{"compound": "bare W(110) against amorphous Si3N4 having 4.3 NH2 and 4.3 NH sites per nm²", "system": "initial uptake of MoF6 after the inhibitor aniline (100 Pa; a layer with a one-molecule gap in each cell wherever it stays), precursor pressure of 10 Pa", "method": "transition-state theory on optB88-vdW//r²SCAN+rVV10 (no better than guessing on published processes)", "remark": "r2SCAN+rVV10 missed its lab check on sticking probabilities; first steps on ideal surfaces, not a film's selectivity; one patch of a glass that a learned potential made; the slab has a lower form; this approach missed its lab check on selectivity; uptake on W(110) is rough", "base-10 logarithm of the uptake rate on W(110) relative to Si3N4 at 250 °C": 0.5, "base-10 logarithm of the uptake rate on W(110) relative to Si3N4 at 400 °C": 1.8}